Task: estimate the ωB97X-D3(BJ) result for the gas-phase ligand exchange B(CH3)3 + GeH4 → BH(CH3)2 + GeH3CH3.
Answer: distance between the newly bonded B and H atoms in the first product 1.21 Å, Mayer bond order of the new B-H bond in the first product 0.98, partial atomic charge (Hirshfeld) on B in product 1 0.19 e, interatomic distance R(Ge-C) of the newly created bond in the second product 1.95 Å, Mayer bond order between the newly bonded Ge and C atoms in the second product 1.06 and Hirshfeld charge at the Ge center of the second product 0.28 e